DFT results

3C-SiC (space group F-43m) doped with 1.5×10²¹ cm⁻³ Mn occupying 3.12% of the C sites, periodic array of neutral dopants, undoped r2SCAN lattice, site symmetry m, no SOC / HSE06 on r2SCAN geometries (remark: not checked against measurements; another form is close in energy, and other methods may prefer it) / theoretical mean energy of the lowest minority-spin Mn d level in the gap (above the valence band edge): 0.51 eV / theoretical bottom of the lowest minority-spin Mn d level in the gap (above the valence band edge): 0.30 eV / theoretical top of the lowest minority-spin Mn d level in the gap (above the valence band edge): 0.690 eV / filling of the lowest minority-spin Mn d level in the gap: 100 % / share on Mn of the lowest minority-spin Mn d level in the gap: 50 %